First-principles data

1. Pb2TiO(AsO4)2 (space group P21/c): HSE06 hybrid DFT calculated band-gap energy 4.10 eV
2. BiPdSe (space group P213), (211) surface: r²SCAN+rVV10 surface energy σ 0.87 J m⁻²
3. Zn3ScAlO6 (space group R3m): r2SCAN meta-GGA E_f -2.51 eV/atom
4. double perovskite La2ZnTiO6: GGA-PBEsol incompressibility 164 GPa
5. Ba2PrInTe5 (space group Cmc21): HSE06 with spin-orbit coupling where it matters, averaged at 300 K (remark: without spin-orbit coupling) HSE06 mean hole effective mass mh* 0.72 mₑ
6. AgGaTe2 (space group I-42d): MPB, on r²SCAN with the gap of HSE06 minimum waveguide pitch (two guides, λ = 1550 nm) 1161 nm
7. MgZn2Se3 (space group Imm2): AMSET without the carriers' screening of phonons (r²SCAN's bands fitted to HSE06's, with spin-orbit coupling) AMSET-calculated electron mobility μe at 900 K 62 cm²/Vs, (S²σ)_max (n-type, T = 900 K, AMSET) 4.6 μW/(cm K²), Seebeck coefficient calculated with AMSET at 900 K and an electron concentration of 10¹⁹ cm⁻³ -218 μV K⁻¹, maximum n-type thermoelectric figure of merit at 900 K for an assumed κL 0.32, AMSET electron mobility along the second-best axis at 900 K 61 cm²/Vs, polar optical phonon scattering rate of electrons in the pure crystal at 900 K 146.0 per ps
8. K2HfF6 (space group P-3m1): r²SCAN0 (remark: without LO-TO splitting) highest phonon wavenumber at q = 0 (without LO–TO splitting) 612 cm-1
9. ScInS3 (space group Cmc21): r2SCAN meta-GGA crystal density 3.53 g/cm3, decomposition energy (negative if stable) 45 meV atom⁻¹, cohesive energy 4.49 eV/atom
10. Gd3AlO6 (space group Cmc21): r2SCAN meta-GGA maximum longitudinal piezoelectric strain coefficient 2.3 pC/N, maximum longitudinal piezoelectric constant e33 0.22 C/m², max. clamped-film piezoelectric constant e31,f 0.43 C/m², hydrostatic piezoelectric coefficient dh 1.1 pC/N, lowest principal piezoelectric d coefficient (E ∥ polar axis) -1.3 pC/N, maximum shear piezoelectric coefficient 5.6 pC/N
11. TaPd (space group P4/nmm), (001) slab: r2SCAN meta-GGA workfunction 4.87 eV
12. AuCu3-type YIn3: r2SCAN meta-GGA incompressibility 61 GPa
13. Y2Se3 (space group Fddd): HSE06 hybrid DFT calculated band-gap energy 2.07 eV
14. MgSb2O4 (space group P42/mbc): r2SCAN meta-GGA a-axis lattice thermal conductivity at room temperature (r2SCAN, phonon BTE) 3.58 W/m·K, κL along b at room temperature (r2SCAN, phonon BTE) 3.58 W/m·K, r2SCAN BTE lattice thermal conductivity along c at room temperature 6.24 W/m·K, mean free path above which phonons carry half of the heat at room temperature (Boltzmann transport, r²SCAN) 29.8 nm, κL (avg., isotopically pure, 300 K, r2SCAN-BTE) 4.54 W/m·K, Γ_4ph/Γ_total of heat-carrying phonons at room temperature (r2SCAN, BTE) 16.8 %
15. ZnAlON (space group Pmn21), temperature: 300: r2SCAN meta-GGA largest principal value of the r2SCAN BTE lattice thermal conductivity tensor at room temperature 43.22 W/m·K, κL (avg., isotopically pure, 300 K, r2SCAN-BTE) 37.65 W/m·K, Γ_4ph/Γ_total of heat-carrying phonons at room temperature (r2SCAN, BTE) 5.8 %, mean free path above which phonons carry half of the heat at room temperature (Boltzmann transport, r²SCAN) 200.0 nm, a-axis lattice thermal conductivity at room temperature (r2SCAN, phonon BTE) 43.22 W/m·K, κL along b at room temperature (r2SCAN, phonon BTE) 26.68 W/m·K
16. Sc5SbTe5 (space group C2/m): r2SCAN meta-GGA crystal density 5.42 g/cm3, decomposition energy (negative if stable) 28 meV atom⁻¹, cohesive energy 4.45 eV/atom, total density of states (TDOS) at EF 0.42 per eV per atom